First-principles data

r2SCAN+D3(BJ) predicts that Bi_W (next to 6 Se) in WTaSSe3 in P3m1, no. 156 (1 of 6 replaced) has a lattice constant a of 3.407 Å, a lattice constant c of 25.53 Å, a mean distance from the doped site to its 6 nearest neighbours of 2.816 Å and a change in volume per atom of 3.665 %.
r2SCAN+D3(BJ) gives As_S (site 2 of 7) in Nb2Hf2S7Te in Cm, no. 8 (1 of 14 replaced) a lattice constant a of 25.07 Å, a lattice constant b of 3.527 Å, a lattice constant c of 6.147 Å, a mean distance from the doped site to its 3 nearest neighbours of 2.594 Å and a change in volume per atom of 0.708 %.